Calculated properties

With LDA, we obtain for Se₃Sr in Pc (remark: doubtful: it includes the strain energy of another functional's geometry) a formation energy of -0.97 eV/atom.
With mBEEF, we obtain for LuScSe₂ in R3m a formation energy of -1.63 eV/atom.
With MS-PBEl, we obtain for B₂Rh₃Sc in P6/mmm (+4.5% shear strain between [0001] and [1-100]) a density of states within about 0.2 eV of the Fermi level of 0.403 states/eV per atom, an energy relative to the unstrained cell of 9.476 meV/atom and a shear stress of 5.345 GPa.
Calculations on Al₂AsB₂N₂Sb in Cm with optB88-vdW yield a calculated band gap of 0.00 eV.